Task: estimate the r2SCAN meta-GGA result for a complex of substitutional Al on the Zn site and H in an interstitial position (Al(Zn)–H(i)) in cubic ZnS (defect charge of 0) (remark: such values missed their lab check, which had only other elements).
Answer: ΔEB(S 2p) relative to the perfect crystal (initial state, mean of 3 atoms 2.4 Å from the defect centre) 0.02 eV, ΔEB(Zn 2p) relative to the perfect crystal (initial state, mean of 2 atoms 2.7 Å from the defect centre) -0.18 eV, initial-state ΔBE(Zn 2p) vs. defect-free crystal (single atom at r = 2.8 Å from defect center) -0.17 eV, average initial-state S 2p core-level shift (CLS, binding-energy scale) from pristine bulk for 3 atoms in the shell 3.4 Å from the defect center, lower in value of the shell's 2 environments -0.09 eV, S 2p BE shift vs. defect-free bulk in the initial-state approximation (single atom 3.4 Å from the defect centre, higher-valued of 2 environments at this distance) 0.07 eV and ΔEB(Zn 2p) relative to the perfect crystal (initial state, mean of 4 atoms 4.1 Å from the defect centre) 0.06 eV